DFT results

Task: estimate the SCAN result for hexagonal silicon carbide (No. 194) (remark: doubtful: it includes the strain energy of another functional's geometry).
Answer: structural energy difference relative to the P3m1 form 846.0 meV atom⁻¹